Compound & Space group & Case & Method & Remark & Result \\
\hline
BeSb$_{2}$ & P2$_{1}$/c, no. 14 & P = 5 GPa & HSE06 hybrid DFT & doubtful & m$_{e}$* 0.35 m_0 \\
CsKPdSe$_{2}$ & Imm2, no. 44 & - & DD-RSH-CAM+SOC & - & calculated lowest direct bandgap 3.040 eV \\
Hf$_{4}$ZrCo$_{5}$ & P4/mmm, no. 123 & - & PET-OMat-S (machine-learned potential) & - & VRH shear modulus G 56.57 GPa; E$_{Hill}$ 149.4 GPa; stiffness matrix element C11 221.2 GPa; stiffness matrix element C12 92.94 GPa; stiffness matrix element C13 99.03 GPa; stiffness matrix element C33 225.4 GPa \\
TiSTe & P3m1, no. 156 & biaxially strained by +2.4% in the (0001) plane & DFT-LDA & - & calculated band-gap energy 0.00 eV \\
MgAl$_{2}$ZrO$_{6}$ & P-3m1, no. 164 & - & SevenNet-0 (machine-learned potential) & - & compression modulus 170 GPa \\
Ir3Fe3Cu2 & Cmmm & - & PET-OMat-S (machine-learned potential) & - & mean atomic volume 12.9 Å3/atom \\
Y$_{2}$Ru$_{3}$Li & R-3m, no. 166 & - & r2SCAN meta-GGA & - & mean atomic volume 17.7 Å3/atom \\
HfZrNb$_{2}$N$_{4}$ & P3m1, no. 156 & - & rev-vdW-DF2 & - & mean atomic volume 13.9 Å3/atom \\